Computed values

Task: estimate the r2SCAN+rVV10 result for Cr$_{2}$WMoSi$_{8}$ (P-1).
Answer: formation energy -0.33 eV atom⁻¹

Q: What does PET-MAD-S 1.6 (machine-learned potential) give for a two-dimensional (2D) nanosheet of 1T-TiSe$_{2}$ (P-3m1) (1L) (remark: doubtful: it includes the strain energy of another functional's geometry)?
A: The formation energy is -1.27 eV atom⁻¹.

Task: estimate the PET-OMat-S (machine-learned potential) result for Al$_{4}$P$_{3}$N (P-43m).
Answer: formation energy -0.66 eV atom⁻¹

Q: What does DFT-r2SCAN give for Sc$_{2}$PCl$_{3}$ (P4/mmm) (remark: doubtful: it includes the strain energy of another functional's geometry)?
A: The formation energy is -1.85 eV atom⁻¹.

Q: What does WC give for HgSb$_{2}$O$_{6}$ (P-31m) (remark: doubtful: it includes the strain energy of another functional's geometry)?
A: The formation energy is -1.20 eV atom⁻¹.

Task: estimate the DFT-PBE result for HgK$_{4}$P$_{2}$ (R-3m) (remark: doubtful: it includes the strain energy of another functional's geometry).
Answer: formation energy -0.38 eV atom⁻¹

Task: estimate the MACE-MPA-0 (machine-learned potential) result for beta-MgAgSb.
Answer: formation energy -0.14 eV atom⁻¹

Task: estimate the r2SCAN+D3(BJ) result for AlIn$_{2}$P$_{3}$ (Cc) (remark: doubtful: it includes the strain energy of another functional's geometry).
Answer: formation energy -0.47 eV atom⁻¹

Q: What does PET-OMat-S (machine-learned potential) give for CoFe$_{2}$Mn (Imm2)?
A: The formation energy is 0.04 eV atom⁻¹.

Q: What does DFT-PBE give for SnSi$_{2}$Ge$_{3}$ (Cm) (remark: doubtful: it includes the strain energy of another functional's geometry)?
A: The formation energy is 0.08 eV atom⁻¹.

Task: estimate the DFT-PBE result for Pb$_{4}$Sr$_{3}$Ba (Cm).
Answer: formation energy -0.56 eV atom⁻¹

Q: What does DFT-PBEsol give for hexagonal ReB2 (P63/mmc)?
A: The formation energy is -0.46 eV atom⁻¹.